Computed values

At the r2SCAN level, Sn4SbTe2 (R-3m) shows an incompressibility of 38 GPa. At the r²SCAN+rVV10 level, Ba3Pb2O3 (I4/mmm) shows an incompressibility of 58 GPa. At the r2SCAN level, Y3Sb5O12 (P4mm) shows an incompressibility of 62 GPa. According to r2SCAN, RbScO2 (P212121) has an incompressibility of 46 GPa.